- Ga2Al2NP3 in P3m1, (11-20) surface, 3.7 Å film: SevenNet-l3i5+D3(BJ) (machine-learned potential) surface energy γ 0.62 J/m²
- Y6NiSb2 (yttrium nickel antimonide) in P-62m, no. 189, neutral yttrium vacancy (11-fold site), 27-atom cell: HSE06 hybrid DFT electronic density of states near the Fermi level (within about 0.4 eV) 0.575 states/eV per atom, spin polarisation in the vicinity of the Fermi level 16.85 %, largest local spin magnetic moment μ_spin 0.450 Bohr magnetons
- Pd9Ag2Sn intermetallic in P4/mmm, no. 123: r2SCAN meta-GGA electronic density of states near the Fermi level (within about 0.4 eV) 0.793 states/eV per atom
- La3FeC3 in Cmcm, (001) surface, 8.2 Å film: DFT (PBEsol) surface energy γ 1.00 J/m²